First-principles data

Q: What does r2SCAN give for GdF$_3$ [#62]?
A: The calculated band-gap energy is 6.3 eV.
Experiment gives GdF3 (Pnma) a band gap of 11.0 eV (film).

Task: estimate the HSE06 result for CuYS$_2$ [#62].
Answer: calculated band-gap energy 2.8 eV

Q: What does PBEsol give for AgLi$_3$F$_4$ [#221]?
A: The calculated band-gap energy is 0.8 eV.

Q: What does PBEsol give for the (101) surface of Rh4Ni [I4/mmm] (7.9 Å film)?
A: The calculated band-gap energy is 0.0 eV.

Q: What does HSE06 give for Pt$_3$Ge$_2$Si$_2$ (001) [#12] (5.0-Å-thick slab)?
A: The calculated band-gap energy is 0.0 eV.

Q: What does r2SCAN+rVV10 give for Ir$_5$CrV$_4$ (110) [#123] (7.6-Å-thick slab)?
A: The calculated band-gap energy is 0.0 eV.

Q: What does r2SCAN+D3(BJ)-ATM+SOC give for Al$_3$ScCu$_4$Sr$_4$N$_4$ [#107]?
A: The calculated band-gap energy is 0.0 eV.

Task: estimate the LDA result for Cu$_2$RhSc (100) [#139] (3.7-Å-thick slab).
Answer: calculated band-gap energy 0.0 eV